[HSE06] CuIr3 (Cmmm), -2.4% uniaxial strain along [100]: lowest optical phonon at the zone centre (negative if imaginary) = 67.24 cm⁻¹
[r2SCAN] HgCd3S3Se (#160), in the HgZn3S3Se lattice: lowest optical phonon at the zone centre (negative if imaginary) = -33.93 cm⁻¹
[PBEsol] AgInGeO4 (I-4): lowest optical phonon at the zone centre (negative if imaginary) = 44.41 cm⁻¹
[r2SCAN] Cs2KCuF6 (#225): lowest optical phonon at the zone centre (negative if imaginary) = 68.96 cm⁻¹